First-principles data

bond-breaking step that turns adsorbed CH3OH into adsorbed CH3O plus hydrogen adatom on Co/Si-terminated CoSi(100) by r²SCAN+rVV10//rev-vdW-DF2 (remark: the same calculation in rev-vdW-DF2 missed its lab check; the slab's lower magnetic state isn't used) => Ea from the adsorbed reactant 0.86 eV, transition-state energy relative to the gas-phase reactant -0.14 eV
bare (-111) surface of monoclinic ZrO2, surface Zr atom (bonded to 6 O, and to O of the adsorbate; 0.8 Å below the adsorbate-free surface's top heavy atom; one of 2 alike) beside intact adsorbed acetic acid, at a coverage of 0.75/nm² by PBEsol ΔSCF on r²SCAN+rVV10 geometries (remark: its lab check passed, but had no case like this; at best metastable, as a reacted form is lower; less sure for a transition metal in a compound) => Zr 3d5/2 core-level shift with respect to the substrate line -0.09 eV